DFT results

Crystal	Symmetry	System	Method	Remark	Result
zinc-blende aluminum phosphide	-	substitutional La on the Al site, neutral, defect concentration 1 × 10²⁰ cm⁻³	PBEsol (partly with r²SCAN force constants) + T-matrix and Boltzmann transport	the same calculation in r2SCAN missed its lab check; from a small supercell, whose images affect the defect strongly	average phonon-defect scattering rate at 1 THz due to the mass difference only 1.0 ns⁻¹; average phonon-defect scattering rate at 1.5 THz due to the mass difference only 9.8 ns⁻¹; average phonon-defect scattering rate at 2 THz due to the mass difference only 120 ns⁻¹; average phonon-defect scattering rate at 3 THz due to the mass difference only 88 ns⁻¹; average phonon-defect scattering rate at 4 THz due to the mass difference only 48 ns⁻¹; average phonon-defect scattering rate at 6 THz due to the mass difference only 42 ns⁻¹
CdTe (cadmium telluride)	F$\bar{4}$3m	under equibiaxial tensile strain in the (111) plane, relaxed along the normal	RPBE	-	in-plane Cauchy stress (σ$_1$ + σ$_2$)/2 under 0.8% biaxial strain 0.47 GPa; in-plane Cauchy stress (σ$_1$ + σ$_2$)/2 under 2% biaxial strain 1.11 GPa; in-plane Cauchy stress (σ$_1$ + σ$_2$)/2 under 4% biaxial strain 2.07 GPa; in-plane Cauchy stress (σ$_1$ + σ$_2$)/2 under 6% biaxial strain 2.87 GPa; in-plane Cauchy stress (σ$_1$ + σ$_2$)/2 under 8% biaxial strain 3.50 GPa; in-plane Cauchy stress (σ$_1$ + σ$_2$)/2 under 10% biaxial strain 3.99 GPa
low-cristobalite SiO$_2$ (101) facet terminated by single silanols at 4.9/nm²	-	intact adsorbed Mo(NtBu)2(NMe2)2, areal coverage of 0.61 per square nanometer	r²SCAN on r²SCAN+rVV10 geometries	-	change in vacuum level on adsorption (after minus before) -1.13 eV
Si$_2$N$_2$O (disilicon dinitride oxide)	-	silicon recoil atom, sinoite structure, axes c < b < a, bonded to 3 N and 1 O, 200-atom cell at 0 K, recoil about 3° off [001] and 12° from pointing at a bonded neighbour, passing 0.2 Å from the Si atom 4.8 Å ahead	r²SCAN molecular dynamics	this method missed its lab check in oxides	displacement threshold T$_d$ for residual damage of any type 21.6 eV; E$_d$ (Frenkel defect, not necessarily of the primary knock-on atom) 21.6 eV
4H-SiC	-	manganese dopant on a carbon site, 4H, C(k) site, q = +2, 3 unpaired electrons, off-center Mn resembling an interstitial-vacancy pair	PBEsol (partly with r²SCAN force constants) + T-matrix	not checked against measurements; the defect's scattering is probably a little low; a charged defect's resonance can depend on the cell's size; leaves out scattering by the defect's spin or reorientation; from a small supercell, whose images affect the defect strongly	lowest phonon scattering resonance frequency (sharp or broad) from phase-shift analysis 3.5 THz
amorphous 2:1:3 indium-gallium-zinc oxide	-	O atom (bonded to 2 In and 1 Zn at 1.89 to 2.08 Å), defect-free quenched configuration #6	LAK on r²SCAN geometries	such values missed their lab check; a learned potential made the glass	¹⁷O quadrupole coupling constant (C_Q) 4.38 MHz
V_O–NH complex near the a-HfO$_2$/monolayer WSe$_2$ interface	-	2.0 Å into the a-HfO$_2$ from interface 1	r²SCAN+rVV10	one site in one model; this method missed its lab check	relaxed N-H bond length, charge 0 1.027 angstrom; ω$_e$ of the N-H stretch, charge state 0 3358 cm⁻¹; anharmonic N–H stretching frequency, charge state 0 3191 cm⁻¹; harmonic N-D stretching-mode wavenumber in the 0 charge state 2454 cm⁻¹; anharmonic N-D stretching frequency, charge state 0 2364 cm⁻¹
wurtzite AlN with In on 8.33% of the cation sites and Gd on 8.33% of the cation sites	-	stress-free, one quasi-random Al40In4Gd4N48 cell, single domain	PBEsol	not checked against measurements	piezoelectric constant e$_{33}$ 1.54 C/m2; piezoelectric constant e$_{31}$ -0.63 C/m2; piezoelectric constant e$_{15}$ -0.39 C/m2; e31,f -1.18 C/m2
Mn segregated to the coincidence interface between Mo(110) and N-terminated wurtzite AlN(000$\bar{1}$)	-	area per solute 0.84 nm², supercell with 6:5 surface cells, rotation angle 19.5°, in-plane strains in AlN of 1.4% and -0.6%	r²SCAN	this method missed its lab check; an idealized interface, with no sites tried inside the AlN	change in ideal work of separation per segregant atom, Rice-Wang thermodynamic model, segregant on the Mo fracture surface (negative if embrittling) 0.03 eV; change in ideal work of separation per area, solute remaining on the Mo surface 0.01 J/m2
amorphous Al$_2$O$_3$ with a surface OH density of 7.2 nm⁻²	-	C atom (bonded to 2 H, C and P) of intact adsorbed BuPO3H2, areal coverage of 0.45 per square nanometer	PBEsol ΔSCF on r²SCAN+rVV10 geometries	not checked against measurements; one small patch, and a learned potential made the glass; the surface is metastable, as it has a lower form	core-level C 1s binding-energy shift (relative to C bonded to 2 H, C and P in gaseous BuPO3H2) -0.20 eV
the aqueous cleavage of the Si-Si bond of SiH3-SiH3 (a cluster model of silicon) by HF2⁻	-	6 further explicit waters, etchant at 1 mol/L, an alternative to the lowest path found, associative path	ωB97M-V/SMD//B3LYP-D4	this method missed its lab check	Gibbs free energy barrier at 25 °C (largest rise from the reactants or any preceding minimum) 106.7 kJ mol⁻¹
H interstitial near the o-HfO$_2$(100)/a-Al$_2$O$_3$ interface	-	3.6 Å into the amorphous Al2O3 from interface 1, bonded to 1 O at charge +1, bonded to 2 Al at charge -1, Fermi level at the VBM of orthorhombic HfO2, against H2 molecules	r²SCAN	one site in one model; includes a wider rearrangement of the stack; not checked against measurements	formation energy (q = +1) -2.21 eV